First-principles data

HSE06 on r²SCAN geometries predicts that an O atom (bonded to 3 In and 1 Ga at 1.98 to 2.32 Å) in amorphous In-Ga oxide (In:Ga = 1:1) (defect-free, quenched sample 1) (remark: such values missed their lab check; a learned potential made the glass) has a ¹⁷O C_Q of 2.61 MHz.

DFT-HSE06 gives a missing oxygen atom neighboring indium at the hafnium position in m-hafnia (charge 0, spin 1/2, on the O site with 3 Hf at a mean 2.08 Å, about C1 symmetry, nucleus: O with 3 Hf at 2.14 to 2.21 Å and 1 In at 2.19 Å, 2.19 Å from the atom with the most spin) (remark: this charge is never the stable one) a Np↑ − Np↓ in the atom's PAW sphere of 0.027 electrons.

scalar-relativistic r²SCAN gives a pair of neutral F and Mn atoms in vacuum (lowest-energy electronic state found) an energy of the next electron configuration found above the lowest at 0.15 Å separation of 0.98 eV, an energy of the next electron configuration found above the lowest at 0.2 Å separation of 0.42 eV, an energy of the next electron configuration found above the lowest at 0.4 Å separation of 0.12 eV, an energy of the next electron configuration found above the lowest at 0.45 Å separation of 0.24 eV, an energy of the next electron configuration found above the lowest at 0.5 Å separation of 0.02 eV and an energy of the next electron configuration found above the lowest at 0.6 Å separation of 0.16 eV.

binary-encounter-Bethe (BEB) theory on Hartree-Fock orbitals with an ωB97M-V threshold gives gaseous Cu(OtBu) (name: (tert-butoxo)copper) (remark: not checked against measurements; Hartree-Fock's electronic state may differ from DFT's) a total ionisation cross section σ_ion for 10 eV electrons of 0.418 Å², a total ionisation cross section σ_ion for 12 eV electrons of 0.885 Å², a total ionisation cross section σ_ion for 15 eV electrons of 2.12 Å², a total ionisation cross section σ_ion for 20 eV electrons of 5.03 Å², a total ionisation cross section σ_ion for 30 eV electrons of 9.49 Å² and a total ionisation cross section σ_ion for 50 eV electrons of 13.8 Å².

optB88-vdW//rev-vdW-DF2 gives the reaction RhCp(CO)2* → RhCp(CO)* + CO* on Si-terminated MnP-type RhSi(011) (axes b < a < c) (remark: this method puts whole depositions too far uphill) a reaction energy at infinite separation of the adsorbed species of -0.59 eV.

optB88-vdW on rev-vdW-DF2 geometries gives an ordered monolayer of the carboxylic acid C13H26O2 (R-COOH → RCOO* + ½ H2, R = dodecyl) on bare Ag(111) surface (Γ = 5.56 molecules nm⁻², 2/cell) (remark: not checked against measurements) a reaction energy per molecule relative to the uncoated surface and gas-phase molecules (negative = favorable) of -1.77 eV.

rev-vdW-DF2 with HSE06 band edges predicts that iron at the gallium position in gallium nitride (atoms exchanged with reservoirs of the pure elements) (remark: not checked against measurements) has a midgap formation energy of 2.02 eV and a most stable charge state with the Fermi level at midgap of 0.00 e.

rev-vdW-DF2 predicts that the band of the bend of OH bonded to Hf and Si (mixed with the Si-O stretch of O bonded to Hf and Si; 2 modes per cell) at the reacting site after the step O-HfCl3* + NH3 → O-HfCl2(NH2)* + HCl (earlier: HfCl4 binds at O-H and loses Cl as HCl) on low-cristobalite SiO2(101) (single-silanol coverage: 4.9 nm⁻²) (computational cell 1.6 nm² in area) (remark: such values missed their lab check in r2SCAN+rVV10; the product may have lower forms) has an intensity-weighted harmonic frequency ΣI_iω_i/ΣI_i of 1013 cm^-1.

optB88-vdW//r²SCAN+rVV10 gives tricarbonyl(cycloheptatriene)molybdenum adsorbed on a full inhibitor layer of butylphosphonic acid (bound by BuPO3H2 + OH* → PC4H10O3* + H2O; 5.4 per nm²), less one molecule per cell, on OH-terminated amorphous Al2O3 (7.2 OH nm⁻²) (1.11 nm² of surface per supercell) (remark: not checked against measurements; one patch of a glass that a learned potential made; the reference layer relaxed to a lower form; the slab has a lower form) an E_ads of the molecule (negative = bound) of -1.00 eV.

harmonic transition-state theory on optB88-vdW//rev-vdW-DF2 predicts that the reaction CH3NC* → CH2NC* + H* on Cu(111) (remark: the same calculation in rev-vdW-DF2 missed its lab check on barriers) has a log10 of the forward rate constant in s⁻¹ at 200 °C of -1.9, a log10 of the forward rate constant in s⁻¹ at 300 °C of 0.6, a log10 of the forward rate constant in s⁻¹ at 400 °C of 2.3 and a log10(k_rev/s⁻¹) at 300 °C, per site at unit coverages of 7.5.

DFT-PBEsol predicts that tetragonal (P42/nmc) Hf0.5Zr0.5O2:Sc with Sc at a cation-site fraction of 6.25% and compensating V_O at an O-site fraction of 1.56% (in-plane cell vectors of the polar phase's (111) plane scaled by -2% biaxial strain, own orientation of lowest energy, one special quasi-random Hf15Zr15Sc2O63 cell) (remark: the same calculation in r2SCAN+rVV10 missed its lab check; the tetragonal cell is distorted, and is tetragonal only on average) has a ⟨ε^S⟩, static relative permittivity of 38.4, a strain-clamped static relative permittivity normal to the film, c axis at about 55° to the normal of 35.7, a smallest principal value of εr^S (static) of 19.9, a middle principal static relative permittivity at fixed strain of 39.6 and a largest principal static relative permittivity ε^S of 55.7.

DFT-r2SCAN predicts that a Ga atom (bonded to 5 O; to 4 O without the defect; 2.45 Å from the defect) at interstitial H (charge -1; as a hydroxyl; nearest metals Zn at 2.3 Å, Ga at 2.4 Å, Ga at 2.4 Å, In at 2.8 Å and In at 3.2 Å) in a-InGaZnO (In:Ga:Zn = 1:3:2) (remark: such values missed their lab check; a learned potential made the glass; metals trap two of the electrons, and in HSE06 such forms are almost never as stable as charge +1; includes a lasting rearrangement of the glass; the sign means little, as η is near 1) has a ⁷¹Ga quadrupolar coupling constant C_Q of -15.5 MHz and a quadrupole asymmetry parameter η of 0.97.

LAK on r²SCAN geometries predicts that an O atom (bonded to 2 In and 1 Zn; 2.04 Å from the defect) at an O vacancy holding two H (charge +2; as one H on metal and a hydroxyl; the missing O was bonded to 4 In; nearest metals In at 2.1 Å, In at 2.2 Å, In at 2.7 Å, In at 3.1 Å and In at 3.5 Å) in amorphous In-Zn oxide (In:Zn = 2:1) (remark: such values missed their lab check; a learned potential made the glass; the sign means little, as η is near 1) has a ¹⁷O C_Q of 3.90 MHz.

PBE0-D4//rev-vdW-DF2 predicts that Hf(NO3)4 as a crystalline solid (hypothetical molecular crystal built by substitution into the Ti analogue's structure, P21/c, 4 f.u. per primitive cell) (remark: the same calculation in rev-vdW-DF2 missed its lab check on differences between like compounds) has a vibrationless sublimation energy Δ_subE at 0 K of 72.7 kJ/mol, an enthalpy change on sublimation at 298 K of 67.3 kJ/mol and a D4 contribution to ΔE_sub (static) of 76.2 kJ/mol.

LC-ωPBE-D3(BJ)/SMD//B3LYP-D4 predicts that the aqueous cleavage of the Si-O bond of Si(CH3)3-OSi(OH)3 (a cluster model of a silylated oxide or low-k film) by HF (3 additional explicit water molecules, 1 M etchant, associative mechanism) (remark: this method missed its lab check; in ωB97M-V/SMD it lies below a neighboring minimum, so is no barrier from that side) has a first transition-state Gibbs energy referenced to infinitely separated reactants (silicon–fluorine bond formation and 2 hydrogen transfers, 25 °C) of 104.4 kJ/mol and a G(TS2) − ΣG(isolated reactants) for Si–O bond breaking with 2 H transfers at 25 °C of 105.3 kJ/mol.

PBE0-D3(BJ)//ωB97X-D3(BJ) gives the gas-phase ion-pair formation e⁻ + SnCl4(OMe2) → SnCl3(OMe2)⁺ + Cl⁻ + e⁻ (remark: not checked against measurements) a 0 K thermochemical threshold energy of 6.83 eV.

HSE06 ΔSCF on r²SCAN+rVV10 geometries gives a surface O atom (bonded to 2 La, and to Hf of the adsorbate; 0.2 Å below the adsorbate-free surface's top heavy atom; one of 2 alike) beside the adsorbed product of the step O-H* + O-Hf(NEtMe)3* → (O)2Hf(NEtMe)2* + HNEtMe (earlier: Hf(NEtMe)4 binds at O-H and loses NEtMe as HNEtMe) on hydroxylated h-La2O3(0001) with 10.0 OH nm⁻² (coverage = 0.83/nm2) (remark: its lab check passed, but had no case like this; one of several forms of this termination; the surface is metastable, as it has a lower form; the substrate's O line converged slowly; the product may have lower forms; a little less sure, as it converged slowly) an O 1s binding energy shift relative to the substrate peak of 0.47 eV.

one-shot HSE06 on r²SCAN+rVV10 orbitals and geometries gives a slab model of the tetragonal Hf0.5Zr0.5O2 (110) surface (P42/nmc, free-standing, 6 cation layers) (hkl relative to a 3.6 Å × 3.6 Å × 5.2 Å cell, alternating Hf and Zr cation planes, each surface covered with 3 H2O per 26 Å² cell) (remark: not checked against measurements; some molecules are loosely bound and turn easily; sensitive to the arrangement of H; the k-mesh can miss a band edge) an E_vac − E_CBM(bulk) at the surface with the higher vacuum level of 1.04 eV and an electron affinity χ of the lower-E_vac face, referenced to the bulk conduction band minimum of 0.72 eV.

HSE06 on r²SCAN+rVV10 geometries predicts that polar orthorhombic (Pca21) HfO2 with Y on 3.12% of the cation sites and F on 1.56% of the anion sites (stress-free, one quasi-random Hf31YO63F cell, uniform polarization reversal with the polar and spacer layers swapping roles) (remark: another path to the same state is lower) has a computed bandgap (at the transition state) of 6.72 eV.

B2GP-PLYP-D3(BJ)//ωB97X-D3(BJ) gives the gas-phase dissociative ionization e⁻ + AlH(OMe) → Al(OMe) + H⁺ + 2 e⁻ (remark: not checked against measurements) a 0 K thermochemical threshold energy of 14.99 eV.

CCSD(T)//ωB97X-D3(BJ) gives the gas-phase dissociative ionization e⁻ + GaI2 → GaI + I⁺ + 2 e⁻ (remark: not checked against measurements) a 0 K thermochemical threshold energy of 11.22 eV.

LAK on r²SCAN geometries gives an O atom (bonded to 3 Ga; 2.72 Å from the defect) at an O vacancy (charge 0; the missing O was bonded to 1 In, 1 Ga and 1 Zn; nearest metals Zn at 1.6 Å, Ga at 1.9 Å, In at 1.9 Å, Ga at 2.6 Å and Ga at 3.0 Å) in amorphous InGaZnO4 (remark: such values missed their lab check; a learned potential made the glass) a ¹⁷O C_Q of 5.85 MHz.

r²SCAN with half a core hole gives an O atom (neighbours Ga at 1.89 Å (which has 4 O), In at 2.22 Å (5 O), In at 2.23 Å (5 O), In at 2.44 Å (6 O); 1.75 Å from the defect) at an O vacancy (charge +2; the missing O was bonded to 2 In and 1 Ga; nearest metals Ga at 2.0 Å, In at 2.0 Å, In at 2.9 Å, In at 3.4 Å and Ga at 3.5 Å) in a-InGaZnO (In:Ga:Zn = 1:2:1) (smeared by 1 eV, energy axis anchored to the peak position measured for ZnO) (remark: not checked against measurements; a learned potential made the glass; includes a lasting rearrangement of the glass) a cross section at the 1st of 2 maxima in the O K-edge NEXAFS spectrum of 1.44 Mb and a σ_peak (O K-edge, 2nd of 2 peaks) of 0.80 Mb.

B2GP-PLYP-D3(BJ)//ωB97X-D3(BJ) gives the gas-phase dissociation WF5(NEtMe) → WF4(NEtMe) + F (remark: not checked against measurements) a D_0 of 4.53 eV.

rev-vdW-DF2//r²SCAN+rVV10 gives the reaction SiH2* → Si* + H2(g) (elimination from an adsorbed fragment; the group's H leaves with one of its own H atoms) bridging neighbouring atoms of two dimers in one row (Ge and Ge) on otherwise clean Si(001)-(2×1) with all first-layer atoms being Ge (slab model with a 2.36 nm² lateral cell) (remark: not checked against measurements; the reference surface relaxed to a lower form) a ΔE to the non-interacting products (reaction energy) of 0.86 eV, a ΔE(ads. products), pre-desorption reaction energy of 0.84 eV and a desorption energy of the gas-phase product of 0.02 eV.

ωB97M-V//ωB97X-D3(BJ) gives the gas-phase dissociative ionization e⁻ + SiMe3(NHtBu) → SiMe2(NHtBu)⁺ + CH3 + 2 e⁻ (remark: not checked against measurements) a 0 K thermochemical threshold energy of 9.25 eV.

r²SCAN+rVV10 gives lone palladium atom on a free-standing one-layer 1T-ZrS2 membrane with two S vacancies, one in each face and as near each other as possible (remark: this method missed its lab check; the empty opening is metastable) an E_bind at the most favourable binding site, free-atom reference, positive when bound of 4.87 eV, a ΔETS for atom permeation, referenced to the gas-phase atom of -3.76 eV, an energy at the most stable site relative to bulk Pd of -0.43 eV, an energy of the penetration transition state referenced to bulk Pd of 0.68 eV, an energy relative to an adatom on the pristine sheet at its deepest site of -0.93 eV and a saddle-point energy for permeation through the sheet, relative to an adatom on the pristine sheet of 0.19 eV.

r²SCAN+rVV10//rev-vdW-DF2 gives SiHCH2CHCH2 dissociation into CH2CHCH2 and SiH on the Si-terminated (011) surface of IrSi (lattice axes b < a < c) (remark: not checked against measurements) a reaction energy at infinite separation of the adsorbed species of 0.19 eV.

PBEsol on rescaled r²SCAN geometries gives a free-standing 0.77 nm thick (100) film of Ir (Fm-3m) (4 atomic layers, 300 K, current along [011]) (remark: not checked against measurements) a G_ball/W of 22.2 G₀/nm, a ballistic conductance per unit area of 2.24 ×10¹⁵ S/m², an area-normalized ballistic conductance relative to bulk of 1.10 and a conductivity relative to bulk at the same constant relaxation time of 0.760.

transition-state theory on r²SCAN+rVV10 (no better than guessing on published processes) gives the initial uptake of bis(cyclopentadienyl)ruthenium after the inhibitor acetic acid (100 Pa; a full layer wherever it stays) on bare Ru(0001) versus methylated amorphous SiO2 (a model of SiOCH), with 2.8 Si-CH3 and 1.4 OH per nm² (precursor at 10 Pa) (remark: this method missed its lab check on sticking probabilities; first steps on ideal surfaces, not a film's selectivity; one patch of a glass that a learned potential made; the slab may have a lower form; this approach missed its lab check on selectivity; uptake on Ru(0001) may be too low) a log10(R_Ru(0001)/R_SiOCH) for uptake at 150 °C of -40.8, a log10(R_Ru(0001)/R_SiOCH) for uptake at 250 °C of -34.0 and a log10(R_Ru(0001)/R_SiOCH) for uptake at 350 °C of -29.2.

transition-state theory on optB88-vdW//r²SCAN+rVV10 (no better than guessing on published processes) gives the initial uptake of MoO2Cl2 after the inhibitor bis(dimethylamino)dimethylsilane (100 Pa; a layer with a one-molecule gap in each cell wherever it stays) on bare Mo(110) vs. a-SiO2 (4.1 OH/nm²) (precursor pressure of 10 Pa) (remark: r2SCAN+rVV10 missed its lab check on sticking probabilities; first steps on ideal surfaces, not a film's selectivity; one patch of a glass that a learned potential made; the slab has a lower form; this approach missed its lab check on selectivity; uptake on Mo(110) is rough) a log10(R_Mo(110)/R_SiO2) for uptake at 250 °C of 5.6.

r²SCAN+rVV10 predicts that the band of the C-H stretch of CH2 bonded to C and N (the higher in wavenumber of 2 such; 2 modes per cell) at the reacting site after the step Si-H* + Hf(NEtMe)4 → Si-Hf(NEtMe)3* + HNEtMe on Si(100)-(2×1), with one H on each dimer atom (1.2 nm² cell) (remark: the product may have lower forms) has an intensity-weighted harmonic frequency ΣI_iω_i/ΣI_i of 3038 cm^-1, an anharmonicity-corrected wavenumber (Morse model) of 2901 cm^-1 and a vibrational wavenumber in the harmonic approximation with hydrogen exchanged for deuterium of 2246 cm^-1.